{"formula": "YCu2Si2", "sg": "No. 139", "xc": "LDA (VWN)", "DOS within ~0.2 eV of EF [states/eV per atom]": 0.236}
{"formula": "RbHgBiBr5Cl", "sg": "No. 1", "xc": "r2SCANh", "calculated energy band gap [eV]": 3.48}
{"formula": "TiSi2C3", "sg": "No. 156", "case": "-3% uniaxial strain parallel to [0001]", "xc": "evGW0@r2SCAN", "calculated direct band gap [eV]": 1.950}
{"formula": "Mg4P2O", "sg": "No. 139", "xc": "MACE-MPA-0 (machine-learned potential)", "frequency of the lowest Γ-point optical mode (negative values denote imaginary frequencies) [cm⁻¹]": 52.31}
{"formula": "AuZrAsO5", "sg": "C2/c", "xc": "vdW-DF3-opt1", "electron effective mass m* [m_0]": 0.72}
{"formula": "NiC2N2SeS", "sg": "No. 8", "xc": "r2SCAN+rVV10", "ρ_calc [g cm⁻³]": 3.196, "mean nearest-neighbour distance [Å]": 1.432, "a [Å]": 10.51, "lattice constant b [Å]": 3.689, "lattice parameter c [Å]": 6.097, "angle β between the conventional lattice vectors a and c [degrees]": 102.9}
{"formula": "L21 Co2FeAl", "xc": "DFT-r2SCAN", "magnetization M [Bohr magnetons per atom]": 1.25, "measured": "saturation moment per atom = 1.32 μB (L2_1, 4 K)"}
{"formula": "RbTlSn2Cl6", "sg": "R3", "case": "on the lattice of RbTlPb2Cl6", "xc": "DFT-HSE06", "frequency of the lowest Γ-point optical mode (negative values denote imaginary frequencies) [cm⁻¹]": 34.34}